DFT results

SnGeS$_{2}$Se$_{2}$ [P2$_{1}$/m], two-dimensional crystal, 3 monolayers by DFT-r2SCAN (remark: doubtful) → electron affinity (EA) 5.8 eV
Mo2CoNi2Si4 [P-3m1], (11-20) surface, 7.5 Å film by HSEsol → electronic density of states near the Fermi level (within about 0.2 eV) 0.535 states/eV per atom
Ir$_{2}$ZnGa [Fm-3m], Sn-for-Ga substitution (SnGa), 1 out of 8 by DFT-PBEsol → substitution energy E$_{sub}$ 0.7 eV
La2BiO2 [I4/mmm], Sc substituting for La, 1 in 10 by BLYP (remark: doubtful: it includes the strain energy of another functional's geometry) → substitution energy E$_{sub}$ 0.6 eV